Simulation summary

We ran rSCAN on AlB₂As₃ (No. 156) and found that its volume is 16.6 Å³/atom.